DFT results

Within PET-MAD-S 1.6+D3(BJ) (machine-learned potential), Hf1 O2 in #137 (-2.4% (001) biaxial strain) is found to have an energy relative to the unstrained cell of 25.28 meV/atom and a mean in-plane stress, positive in tension of -15.81 GPa.

Within CHGNet 0.3.0 (machine-learned potential), cubic BaNbO3 (uniaxial strain ∥ [110]: -0.75%) is found to have an energy relative to the unstrained cell of 0.312 meV/atom and a uniaxial stress, positive in tension of -0.876 GPa.

Within MACE-MPA-0 (machine-learned potential), Bi1 Cl2 Cu1 S1 in #63 (uniaxial strain ∥ [010]: -3%) is found to have an energy relative to the unstrained cell of 1.213 meV/atom and a uniaxial stress, positive in tension of -0.594 GPa.

Within EAM (force field), Mo2 W1 in #164 (+0.5% (0001) biaxial strain) is found to have an energy relative to the unstrained cell of 1.181 meV/atom and a mean in-plane stress, positive in tension of 2.407 GPa.

Within PET-OMat-S (machine-learned potential), ordered TaAs1.5P0.5 in #8 (uniaxial strain ∥ [001]: +1%) is found to have an energy relative to the unstrained cell of 1.208 meV/atom and a uniaxial stress, positive in tension of 2.144 GPa.

Ir2 Nb1 O8 Ru1 in #35 (-1% (001) biaxial strain) was studied in SevenNet-l3i5 (machine-learned potential), where its energy relative to the unstrained cell equals 1.778 meV/atom and its mean in-plane stress, positive in tension equals -2.599 GPa.

Within DFT (PBEsol), Ge1 Hf2 O8 Si1 in #82 ((001) plane strained biaxially by +1.6%, remaining dimensions unchanged) (remark: doubtful) is found to have an energy relative to the unstrained cell of 9.236 meV/atom.

Cd2 Cu1 Ga1 S4 in #121 (-3.6% (100) biaxial strain) was studied in DFT (r2SCAN), where its energy relative to the unstrained cell equals 13.09 meV/atom and its mean in-plane stress, positive in tension equals -2.748 GPa.

WMoO6 in Cmm2 (+0.5% uniaxial strain along [010]) was studied in DFT (PBE), where its energy relative to the unstrained cell equals 0.132 meV/atom and its uniaxial stress, positive in tension equals 0.604 GPa.

Within PET-OMat-S (machine-learned potential), Hf3Ti5N8 in P2/m (+3% biaxial strain in the (001) plane) is found to have an energy relative to the unstrained cell of 26.45 meV/atom and a mean in-plane stress, positive in tension of 13.28 GPa.

Bi8 Te9 in #166 (+2% (0001) biaxial strain) was studied in rVV10, where its energy relative to the unstrained cell equals 5.139 meV/atom and its mean in-plane stress, positive in tension equals 1.116 GPa.

Within DFT (PBE), HfWO5 in Pc (+3% shear strain between [010] and [100]) is found to have an energy relative to the unstrained cell of 1.853 meV/atom and a shear stress of 1.389 GPa.

Within PBE+D3(BJ), Mo2 S2 Se1 Te1 in #156 (-1.5% (0001) biaxial strain) is found to have an energy relative to the unstrained cell of 6.829 meV/atom and a mean in-plane stress, positive in tension of -3.714 GPa.

Within PET-OMat-S (machine-learned potential), ordered Cd0.5Zn0.5Se in #8 ((001) plane strained biaxially by -2.4%, remaining dimensions unchanged) is found to have an energy relative to the unstrained cell of 10.95 meV/atom and a mean in-plane stress, positive in tension of -2.892 GPa.

Within DFT (PBEsol), B3 Ga2 P5 in #44 (uniaxial strain ∥ [001]: +1.2%) is found to have an energy relative to the unstrained cell of 1.325 meV/atom and a uniaxial stress, positive in tension of 2.441 GPa.

ordered Ge0.25Si0.75 in #8 ((001) plane strained biaxially by -3%, remaining dimensions unchanged) was studied in GFN1-xTB (tight binding), where its energy relative to the unstrained cell equals 27.83 meV/atom and its mean in-plane stress, positive in tension equals -7.106 GPa.

Cd3ZnS4 in P-43m (+3% shear strain between [001] and [110]) was studied in PET-OMAD-S+D3(BJ) (machine-learned potential), where its energy relative to the unstrained cell equals 1.827 meV/atom and its shear stress equals 0.869 GPa.

Ge1 Si1 Ti1 Zr1 in #25 (uniaxial strain ∥ [100]: +3%) was studied in PET-OMat-S (machine-learned potential), where its energy relative to the unstrained cell equals 6.456 meV/atom and its uniaxial stress, positive in tension equals 3.829 GPa.

Ge1 In2 O7 Si1 in #8 (uniaxial strain ∥ [010]: -1%) was studied in DFT (PBEsol), where its energy relative to the unstrained cell equals 0.399 meV/atom and its uniaxial stress, positive in tension equals -1.046 GPa.

Within PET-OMat-S (machine-learned potential), Ti4AlC2Sn in P-6m2 (+4.5% shear strain between [11-20] and [0001]) is found to have an energy relative to the unstrained cell of 9.045 meV/atom and a shear stress of 4.394 GPa.

ordered In0.75Ga0.25P in #215 (uniaxial strain ∥ [110]: -2.4%) was studied in PBE+D3(BJ), where its energy relative to the unstrained cell equals 4.144 meV/atom and its uniaxial stress, positive in tension equals -2.377 GPa.

Mg2 O3 Zn1 in #187 (+0.5% (0001) biaxial strain) was studied in rigid-ion Morse (force field), where its energy relative to the unstrained cell equals 0.460 meV/atom and its mean in-plane stress, positive in tension equals 1.308 GPa.

VO2(R) (uniaxial strain ∥ [001]: -0.5%) was studied in PET-OMat-S (machine-learned potential) (remark: doubtful: it relaxed to a cell whose proportions differ from the given one's by over 8%), where its energy relative to the unstrained cell equals 0.233 meV/atom and its uniaxial stress, positive in tension equals -1.340 GPa.

layered LiNbO2 ((0001) plane strained biaxially by +3%, remaining dimensions unchanged) was studied in MACE-MPA-0 (machine-learned potential), where its energy relative to the unstrained cell equals 26.20 meV/atom and its mean in-plane stress, positive in tension equals 13.19 GPa.